Calculated properties

Crystal & Space group & Theory & net magnetization [μB/atom] \\
\hline
BeN$_{2}$ & P6$_{3}$/m, #176 & r2SCAN+rVV10 & 0.0 \\